DFT results

ZnV$_{4}$Si$_{7}$ (0 0 1) (C2/c, No. 15) / r²SCAN / E$_{vac}$ − E$_{F}$: 4.15 eV
CsBa4Ge3 (I4/mcm), (112) surface / r2SCAN+rVV10 / E$_{vac}$ − E$_{F}$: 1.96 eV
sudburyite (PdSb) (P63/mmc), (20-21) surface / r²SCAN / E$_{vac}$ − E$_{F}$: 4.63 eV
NiCuSb2 (P-3m1), (10-11) surface, no spin / r²SCAN / E$_{vac}$ − E$_{F}$: 4.55 eV
PtHf$_{2}$N (0 1 1) (Cmcm, No. 63) / r²SCAN / E$_{vac}$ − E$_{F}$: 3.63 eV
hafnium carbide (10$\bar{1}$0) (P6$_{3}$/mmc, No. 194) / r²SCAN / E$_{vac}$ − E$_{F}$: 3.31 eV [expt.: HfC (Fm-3m): work function 4 eV]
CoSeS (P213), (210) surface / r²SCAN / E$_{vac}$ − E$_{F}$: 5.27 eV
W$_{2}$ZrO$_{6}$ (0 1 0) (P2$_{1}$/c, No. 14) / r²SCAN / E$_{vac}$ − E$_{F}$: 4.36 eV
Sn$_{2}$Pd$_{2}$TiSc (2 1 0) (P$\bar{4}$m2, No. 115) / LDA / E$_{vac}$ − E$_{F}$: 4.44 eV
La3GeC (Pnma), (103) surface / r²SCAN / E$_{vac}$ − E$_{F}$: 2.78 eV
CsTh2Te2S (P-3m1), (0001) surface / r²SCAN / E$_{vac}$ − E$_{F}$: 1.68 eV
TaInAl2 (I4/mmm), (110) surface / r²SCAN / E$_{vac}$ − E$_{F}$: 4.03 eV
Cr3Si-type SnMo$_{3}$ (1 0 0) / PBEsol / E$_{vac}$ − E$_{F}$: 4.33 eV
RbWO3 (Pm-3m), (211) surface / r2SCAN+rVV10 / E$_{vac}$ − E$_{F}$: 2.73 eV
GaLa$_{2}$Ca (1 1 0) (P4/mmm, No. 123) / r²SCAN / E$_{vac}$ − E$_{F}$: 2.49 eV
Y2C2Te (C2/m), (100) surface / r²SCAN / E$_{vac}$ − E$_{F}$: 3.41 eV